Computed values

[DFT-PBEsol] Ti3VSi4 (Pmmm), -2.4% uniaxial strain parallel to [100]: computed band gap = 0.0 eV
[DFT-PBE] TiNbSi2 (Cmmm), +2.4% biaxial strain in the (001) plane, other dimensions held: computed band gap = 0.0 eV
[PW91] TaNbAl6 (C2/m), at p = 2 GPa: computed band gap = 0.0 eV
[HSEsol] VCoSi (F-43m), +1% biaxial strain in the (001) plane: computed band gap = 1.4 eV
[rev-vdW-DF2] Ru2Cl5Br (Amm2), +3% isotropic strain within the (001) plane: computed band gap = 0.0 eV
[GW (G0W0 from PBE)] rocksalt CaSe (Fm-3m), applied [001]–[110] shear of +1.12%: computed band gap = 3.6 eV [experiment: unstrained CaSe (NaCl type, Fm-3m): band gap = 3.85 eV (single crystal, 2 K, indirect, X conduction band to Γ valence band)]
[DFT-PBEsol] NbWMo5 (Fmm2), +0.8% uniaxial strain parallel to [001]: computed band gap = 0.0 eV
[DFT-r2SCAN] antiperovskite Ca3SnO (remark: doubtful: the gap is so narrow that the bands may be crossed or inverted): computed band gap = 0.1 eV